Computed values

B3LYP-D4/C-PCM with no outer waters gives [Al(C4H5NO4)(H2O)3]⁺(aq) (octahedral, singlet, ligand bound by 1 amine N and 2 carboxyl O; ligand, in any protonation state: iminodiacetate) an aluminum–carboxyl oxygen bond length of 1.846 angstrom, a r(Al–N_amine) of 2.013 angstrom, a shortest Al–O(aqua) bond length of 1.916 angstrom and a maximum Al–O(water) bond length of 1.975 angstrom.